1. BaTaSbO6 [P312]: r2SCAN meta-GGA shear modulus 40 GPa, elastic modulus 105 GPa
2. Pt2PdLa2Ba [No. 63]: r2SCAN+rVV10 shear modulus 20 GPa, elastic modulus 54 GPa
3. BiMg2AlMo6O24 [Pc]: r2SCAN meta-GGA shear modulus 25 GPa, elastic modulus 56 GPa
4. Pd2V4C3 [No. 12]: DFT-LDA shear modulus 129 GPa, elastic modulus 330 GPa
5. Pt8Ni3Co4 [No. 139]: DFT (PBEsol) shear modulus 116 GPa, elastic modulus 302 GPa
6. Ga3Sb17 [No. 8]: r2SCAN+rVV10 shear modulus 28 GPa, elastic modulus 69 GPa
7. V2Si4O13 [No. 1]: r2SCAN meta-GGA shear modulus 16 GPa, elastic modulus 36 GPa
8. Hf7CaS12 [No. 5]: r2SCAN meta-GGA shear modulus 50 GPa, elastic modulus 124 GPa
9. Ti2Fe4BeAl [P4/mmm]: r2SCAN meta-GGA shear modulus 34 GPa, elastic modulus 92 GPa
10. YHoLi2Te4 [No. 156]: r2SCAN+rVV10 shear modulus 10 GPa, elastic modulus 26 GPa
11. TiMgN2 [No. 166]: DFT (PBEsol) shear modulus 164 GPa, elastic modulus 392 GPa
12. W2Cu2O7 [No. 2]: r2SCAN meta-GGA shear modulus 26 GPa, elastic modulus 68 GPa
13. Co4Th7Ge2Si7 [No. 11]: r2SCAN meta-GGA shear modulus 62 GPa, elastic modulus 157 GPa
14. SnGe8 [P-3]: r2SCAN+rVV10 shear modulus 50 GPa, elastic modulus 120 GPa
15. Nb35Ca5C39 [No. 83]: DFT-LDA shear modulus 196 GPa, elastic modulus 479 GPa
16. Al12Ga4LiAs16 [No. 217]: r2SCAN meta-GGA shear modulus 35 GPa, elastic modulus 91 GPa
17. MgCuLiSiS4 [No. 4]: r2SCAN meta-GGA shear modulus 25 GPa, elastic modulus 67 GPa
18. RuNbSb half-Heusler: r2SCAN+rVV10 shear modulus 74 GPa, elastic modulus 197 GPa
19. SnCu2Cs2O4 [No. 15]: r2SCAN meta-GGA shear modulus 6 GPa, elastic modulus 16 GPa
20. Pa3TlO8 [No. 164]: r2SCAN+rVV10 shear modulus 48 GPa, elastic modulus 126 GPa
21. Ba8Hf6O19(O2) [P1]: r2SCAN meta-GGA shear modulus 71 GPa, elastic modulus 179 GPa
22. CdPbCaF6 [No. 129]: r2SCAN+rVV10 shear modulus 32 GPa, elastic modulus 86 GPa
23. NbCu2AgTe4 [No. 111]: r2SCAN+rVV10 shear modulus 19 GPa, elastic modulus 48 GPa
24. Pd5HgP [P4/mmm]: r2SCAN meta-GGA shear modulus 49 GPa, elastic modulus 133 GPa
25. Be31La2Si2 [No. 174]: r2SCAN meta-GGA shear modulus 91 GPa, elastic modulus 210 GPa
26. Pb3In2Te3I2 [Cmcm]: r2SCAN meta-GGA shear modulus 8 GPa, elastic modulus 21 GPa
27. Au15Ag3Ba3Cs2 [No. 160]: r2SCAN+rVV10 shear modulus 15 GPa, elastic modulus 39 GPa
28. In2SeS2 [No. 166]: r2SCAN meta-GGA shear modulus 17 GPa, elastic modulus 43 GPa
29. AgBa2Si3 [No. 70]: r2SCAN meta-GGA shear modulus 39 GPa, elastic modulus 95 GPa
30. germanium arsenide [No. 176]: r2SCAN meta-GGA shear modulus 9 GPa, elastic modulus 23 GPa
31. Cr2NiSi2O8 [No. 14]: r2SCAN+U shear modulus 90 GPa, elastic modulus 226 GPa
32. Ho6Ni13Ga3 [Cmcm]: r2SCAN meta-GGA shear modulus 59 GPa, elastic modulus 152 GPa